With r2SCAN meta-GGA, we obtain for an O atom (bonded to 2 Ga and 1 Zn at 1.86 to 1.98 Å) in a-GaZnO (Ga:Zn = 1:1) (defect-free, melt-quenched sample 1) (remark: such values missed their lab check; a learned potential made the glass) a quadrupole coupling C_Q of ¹⁷O of 5.07 MHz and a field-gradient asymmetry η of 0.55. With r²SCAN-D4//ωB97X-D3(BJ), we obtain for dissociative electron capture by gaseous SnCl2I2 to give SnClI2 + Cl⁻ (remark: not checked against measurements) a thermochemical threshold energy at 0 K of -0.23 eV. With r²SCAN + T-matrix and Boltzmann transport, we obtain for interstitial Fe in C (Fd-3m) (neutral, 2 unpaired electrons, 1e20 defects/cm³) (remark: this method missed its lab check; leaves out scattering by the defect's spin or reorientation) a reduction of the lattice thermal conductivity at 300 K of 83 % and an added thermal resistivity at 300 K of 2.0 m K/kW. With optB88-vdW//rev-vdW-DF2, we obtain for SiH4* on Si-terminated IrSi(011) (setting with b < a < c) (remark: the same calculation in rev-vdW-DF2 missed its lab check; some starts fell apart, so it may be short-lived) an adsorption energy (negative if bound) of -0.28 eV. With r²SCAN+rVV10, we obtain for the etch step *RuO + *O → RuO2(g) (the Ru is an adatom, and takes O from the terrace) on Ru(0001) with 4.0 O/nm² on the terrace (lateral cell area of 1.01 nm²) (remark: not checked against measurements; a structure isn't fully relaxed; its electronic state is in doubt; the open-shell product is less sure) an overall barrier (largest rise from any state to a later one, desorption included) of 4.70 eV. Calculations on the ligand transfer F* + SOCl2 → Cl* + SOFCl, which hands Cl to a top Zn atom (originally bonded to 4 F and 1 O) on fluorinated (10-10)-oriented wurtzite ZnO, fluorine areal density 11.9×10¹⁴ cm⁻² (lateral cell area of 1.34 nm²) with ωB97M-V//r²SCAN+rVV10 (remark: r2SCAN+rVV10 missed its lab check on barriers; the surface is metastable, as it has a lower form) yield an activation barrier (from the adsorbed state) of 0.75 eV, a transition-state energy (relative to the separated reactants) of 0.19 eV and a reverse barrier (from the adsorbed products) of 0.66 eV. With scalar-relativistic Hartree-Fock, we obtain for an isolated system of one neutral oxygen atom and one neutral copper atom (energies in the center-of-mass system, collision at zero impact parameter, lowest state found) (remark: not checked against measurements) a distance of closest approach (at 1 eV) of 1.476 Å, a distance of closest approach (at 3 eV) of 1.380 Å, a distance of closest approach (at 10 eV) of 1.197 Å, a distance of closest approach (at 30 eV) of 0.992 Å, a distance of closest approach (at 100 eV) of 0.755 Å and a distance of closest approach (at 300 eV) of 0.559 Å. With PBEsol ΔSCF on r²SCAN+rVV10 geometries, we obtain for a surface O atom (bonded to Si, and to Si of the adsorbate; 0.3 Å below the adsorbate-free surface's top heavy atom; one of 2 alike) beside the adsorbed product of the step O-H* + O-Si(nPr)(OMe)2* → (O)2Si(nPr)(OMe)* + MeOH (earlier: Si(nPr)(OMe)3 binds at O-H and loses OMe as MeOH) on OH-terminated amorphous SiO2 (4.1 OH nm⁻²) (surface concentration Γ = 0.69 nm⁻²) (remark: its lab check passed, but had no case like this; one small patch, and a learned potential made the glass; the surface is metastable, as it has a lower form; the product may have lower forms) a core-level O 1s binding energy (from the vacuum level of the adsorbate-free surface, calibrated to one measured line) of 538.17 eV and a core-level O 1s binding-energy shift (relative to the substrate's own line) of 0.01 eV.